Simulation summary

formula, symmetry, theory, remark, net magnetization [μB per atom], expt.
TmNiGe3, Cmmm, r2SCAN+rVV10, 4f moments left out, 0.00, -
BiIn3Te2, P-3m1, r2SCAN+rVV10, -, 0.00, -
Ca3Si2As4, P21/c, r2SCAN, -, 0.00, -
tetragonal spinel iron(II) chromite, -, r2SCAN+U, -, 0.29, "FeCr2O4 (spinel, Fd-3m): saturation moment per atom 0.12 μB (4 K)"
Fe3Ni13, P4/mmm, r2SCAN, -, 1.16, -
gold(III) phosphate, C2/c, r2SCAN, -, 0.00, -
Ba2MgMoO6, Fm-3m, r2SCAN, -, 0.00, -
ordered CuIn0.5Ga0.5Te2, I-4, r2SCAN, -, 0.00, -
BiMoO4, Pna21, r2SCAN, the magnetic order is undecided, 0.15, -
C2H6SeSCl2, P21, r2SCAN+rVV10, -, 0.00, -
In2GeS, I-42d, HSE06, -, 0.00, -
KInSe2, Fdd2, HSE06, -, 0.00, -
Li3YBi2, P-3m1, rev-vdW-DF2, -, 0.00, -
antiperovskite Sr3GeO, Pnma, r2SCAN+rVV10, -, 0.00, -
Ba2CoNi4Ge4, C2/m, r2SCAN, the magnetic order is undecided, 0.15, -
La4Pd3Sn4, R3, r2SCAN, -, 0.00, -
ScMnSi2, Pbam, r2SCAN, -, 0.00, -
AgMg2AlSe4, I-42m, r2SCAN, -, 0.00, -
cadmium manganite, I41/amd, r2SCAN, -, 0.00, -
CdGaPS, R3m, r2SCAN, -, 0.00, -
Dy3AsS2, Immm, r2SCAN, 4f moments left out, 0.00, -
BaP3, C2/m, r2SCAN+rVV10, -, 0.00, -
lanthanum oxytelluride, I4/mmm, HSE06, -, 0.00, -
magnesium boron nitride, P63/mmc, r2SCAN+rVV10, -, 0.00, -